Task: estimate the r2SCAN+rVV10 result for a free-standing (001) film of 6 cation layers cut from polar orthorhombic (Pca21) HfO2 (polar axis c, 1×2 cell, with 2 × (OH⁻ added on the positive face and H⁺ added on the negative face), doped with 1 Nb for Hf and 1 N for O per 52 Å² cell, dopants in the middle layers) (remark: not checked against measurements).
Answer: solution energy (taking up monoclinic NbON and giving off monoclinic HfO2) 0.563 eV per Nb